DFT results

the gas-phase dissociation GaF3(NCMe) → GaF3 + MeCN, NCMe: acetonitrile | ωB97M-V//ωB97X-D3(BJ) (remark: not checked against measurements) | bond dissociation energy at 0 K 1.16 eV
reaction Si(SiH₃)F₂(g) → SiF₂(g) + SiH₃(g) | PBE0-D3(BJ)//ωB97X-D3(BJ) (remark: not checked against measurements) | bond dissociation energy at 0 K 1.37 eV
gas-phase dissociation Hf(NH2)(NMe2)3 → Hf(NH2)(NMe2)2 + NMe2 | r2SCAN-D4//ωB97X-D3(BJ) (remark: not checked against measurements) | bond dissociation energy at 0 K 3.80 eV
gas-phase dissociation GeMe(OMe) → GeMe + OCH3 | CCSD(T)//ωB97X-D3(BJ) (remark: not checked against measurements) | bond dissociation energy at 0 K 3.95 eV
the gas-phase dissociation Ru(CO)3(PF3) → Ru(CO)2(PF3) + CO | ωB97M-V//ωB97X-D3(BJ) (remark: not checked against measurements) | bond dissociation energy at 0 K 1.68 eV
gas-phase dissociation ZnMe(dmp) → Zn(dmp) + CH3, dmp: 3-dimethylaminopropyl | ωB97M-V//ωB97X-D3(BJ) (remark: not checked against measurements) | bond dissociation energy at 0 K 3.22 eV
the gas-phase dissociation Al(acac) → Al + acac, acac: acetylacetonato | PBE0-D3(BJ)//ωB97X-D3(BJ) (remark: not checked against measurements) | bond dissociation energy at 0 K 5.05 eV
reaction W(CO)(NH₃)(g) → W(CO)(g) + NH₃(g) | B2GP-PLYP-D3(BJ)//ωB97X-D3(BJ) (remark: not checked against measurements; a ground state's spin is unsure) | bond dissociation energy at 0 K 1.57 eV